| Formula | Space group | System | Method | Vacuum work function [eV] |
|---|---|---|---|---|
| CaNi4O6 | Cmcm | (011)-oriented surface | DFT-r2SCAN | 5.37 |
| CrAu4 | I4/m | (121)-oriented surface | r2SCAN+rVV10 | 5.04 |